Calculations on CHfNTi (space group R3m, #160) with revTPSS yield a density of states within about 0.4 eV of the Fermi level of 0.295 states/eV per atom. Calculations on a Ru dopant on a Co site (Ru_Co) (next to 6 Co, 2 Ni and 4 Rh) in Co₂NiRh (space group Pmm2, #25) (6.25% Ru) with PBE yield a density of states within about 0.4 eV of the Fermi level of 1.180 states/eV per atom, a spin polarisation near the Fermi level of -34.54 %, a net spin moment of the cell of 37.82 μB and a largest spin moment on one atom of 1.909 μB. Calculations on a Sn dopant on a Si site (Sn_Si) (next to 4 Si and 4 Zr) in C49 zirconium disilicide (under +1.2% of biaxial strain in the (001) plane, 1 in 20) with r2SCAN yield a density of states within about 0.4 eV of the Fermi level of 0.235 states/eV per atom. With PBE, we obtain for an Al dopant on a Zn site (Al_Zn) (site 3 of 3) in CdZn₅ (space group P6̄m2, #187) (1 in 20) a density of states within about 0.4 eV of the Fermi level of 0.310 states/eV per atom. With PBEsol, we obtain for molybdenum tetraboride (space group Immm, #71) a density of states within about 0.4 eV of the Fermi level of 0.098 states/eV per atom. Calculations on rhenium (space group P6₃/mmc, #194) with LDA yield a density of states within about 0.4 eV of the Fermi level of 0.740 states/eV per atom. With PBE, we obtain for a neutral Re-site vacancy (V_Re) in O₆ReW (space group P4/mmm, #123) (32-atom cell) (remark: doubtful) a density of states within about 0.4 eV of the Fermi level of 0.432 states/eV per atom. With PBEsol, we obtain for a neutral S-site vacancy (V_S) in manganese disulfide (space group Pa3̄, #205) (24-atom cell) a density of states within about 0.4 eV of the Fermi level of 0.785 states/eV per atom, a spin polarisation near the Fermi level of -72.92 %, a net spin moment of the cell of 9.925 μB and a largest spin moment on one atom of 1.581 μB. Calculations on vanadium on a lattice site in hcp indium (1 in 36) with PBE yield a density of states within about 0.4 eV of the Fermi level of 0.541 states/eV per atom, a spin polarisation near the Fermi level of 7.95 %, a net spin moment of the cell of 3.377 μB and a largest spin moment on one atom of 2.974 μB. Calculations on a neutral Si-site vacancy (V_Si) (next to 3 Mo, 1 Nb, 5 Si and 1 W) in MoNbSi₆W (space group Fmm2, #42) (27-atom cell) with PBEsol yield a density of states within about 0.4 eV of the Fermi level of 0.383 states/eV per atom. Calculations on a neutral Al vacancy (site 1 of 4) in Al4HfZrC5 (space group R3m) (33-atom cell) with TPSS (remark: doubtful) yield a density of states within about 0.4 eV of the Fermi level of 0.285 states/eV per atom. Calculations on a neutral Ge-site vacancy (V_Ge) (site 2 of 2) in CGe₂Si₃ (space group P3m1, #156) (24-atom cell) with PBE yield a density of states within about 0.4 eV of the Fermi level of 0.243 states/eV per atom. With PBE, we obtain for a Mg dopant on an Ag site (Mg_Ag) in Heusler Ag₂InLi (1 in 16) a density of states within about 0.4 eV of the Fermi level of 0.291 states/eV per atom. Calculations on a neutral Ti-site vacancy (V_Ti) (next to 5 S and 1 Se) in a sheet of S₅SeTi₃ (27-atom cell) with RPBE (remark: doubtful: the average over energy may be far from the value at the Fermi level itself, and can even change the other way) yield a density of states within about 0.4 eV of the Fermi level of 0.063 states/eV per atom. Calculations on KO₆TiZr₂ (space group Amm2, #38) with r2SCAN (remark: doubtful) yield a density of states within about 0.4 eV of the Fermi level of 0.251 states/eV per atom and a spin polarisation near the Fermi level of 71.59 %. With optB88-vdW, we obtain for a neutral Se-site vacancy (V_Se) (site 2 of 3) in Nb₂SSe₃ (space group P6̄m2, #187) (36-atom cell) (remark: doubtful) a density of states within about 0.4 eV of the Fermi level of 0.699 states/eV per atom.